Calculated properties

When CdHgBe2S4 in P3m1 (-1.5% uniaxial strain along [0001]) is calculated with PBEsol, the mean transverse normal strain is 0.576 %.